First-principles data

Q: What does r²SCAN give for a self-trapped electron in BaSbO2Cl [Cmcm]?
A: The polaron binding energy is 0.28 eV, the level position below the CBM is 1.79 eV, the strain energy of the distorted lattice is 1.51 eV and the hopping activation energy Ea is 0.11 eV.

Task: estimate the r²SCAN result for the Sc4RuCu2Ga (11-20) surface [R-3m, No. 166] (Sc4RuCu2Ga termination above Sc4RuCu2Ga).
Answer: scalar surface stress ½ Tr f (positive if tensile) 1.7 N/m